Calculated properties

CrB-type nickel monoboride | r²SCAN | calculated band gap 0.0 eV; vs observed: band gap = 0 eV (metallic, no gap)
Hf3SnSe6Te2 [P2/m] | HSE06+D3(BJ) | density of states within about 0.4 eV of the Fermi level 0.112 states/eV per atom
tetragonal calcium pernitride (CaN$_2$) [I4/mmm] | r²SCAN | elastic Debye temperature 555.6 K
triclinic Al$_2$Te$_2$ClI [P1] | PET-MAD-S 1.6+D3(BJ) (machine-learned potential) | volume 34 Å³/atom
monoclinic Ti$_7$MnGe$_4$ [C2/m] | GGA-PBEsol (remark: doubtful: the cell and its end members may not have kept one structure) | energy of mixing from Mn2Ge and Ti2Ge in the I4/mmm structure -72.88 meV/atom
tetragonal ZrV$_5$W$_2$ [I4/mmm] | PET-MAD-S 1.6 (machine-learned potential) | elastic constant C44 41.31 GPa | Poisson's ratio (Hill average) 0.375 | longitudinal speed of sound in a polycrystal 4.855 km/s | transverse speed of sound in a polycrystal 2.169 km/s | elastic Debye temperature 294.6 K
monoclinic MgCd$_2$ZnSO$_3$ [Pm], [010] axis strained uniaxially by +0.8% | HSE | calculated band gap 1.8 eV
monoclinic Sr$_2$Si$_2$As$_3$P [C2] | HSE | hole mass (harmonic mean over directions) 0.317 m_e | energy of mixing from SrSiAs2 and SrSiP2 in the I-42d structure 1.262 meV/atom
cubic diamond (carbon), [110] axis strained uniaxially by -0.5% | r²SCAN | density 3.542 g/cm³ | mean distance to the nearest neighbour 1.538 Å | shortest distance from C to its first shell of neighbours 1.538 Å | longest distance from C to its first shell of neighbours 1.543 Å | mean transverse strain 0.029 %; vs observed: unstrained C (diamond, Fd-3m): density = 3.514 g/cm³ (theoretical (X-ray) density)
trigonal Li$_6$NBr$_3$ [P$\bar{3}$m1] | TPSS | calculated smallest direct gap 2.077 eV
orthorhombic CsRb$_2$AgF$_4$ [Imm2] | PET-MAD-S 1.6 (machine-learned potential) | formation energy -2.4 eV/atom
hexagonal Ti$_2$Pb [P6$_3$/mmc] | PET-OMat-S (machine-learned potential) | lowest optical phonon at the zone centre (negative if imaginary) 25.82 cm⁻¹
orthorhombic TaWMo$_2$C$_4$ [Pmm2] | PET-OMat-S (machine-learned potential) | volume 11 Å³/atom
ZrTa2Ru [P4mm] | PET-OMAD-S (machine-learned potential) (remark: without LO-TO splitting) | highest zone-center phonon frequency 208 cm-1
orthorhombic VMo$_3$ [Immm] | GGA-PBEsol | Poisson's ratio (Hill average) 0.310 | longitudinal speed of sound in a polycrystal 6.585 km/s | transverse speed of sound in a polycrystal 3.455 km/s | elastic Debye temperature 469.7 K
tetragonal TiTaNb$_2$Ge$_2$ [P4mm] | SevenNet-0 (machine-learned potential) | formation energy -0.4 eV/atom